r²SCAN gives PbZn3S2Se2 (space group Cmm2, #35) a volume per atom of 23.7 A^3/atom.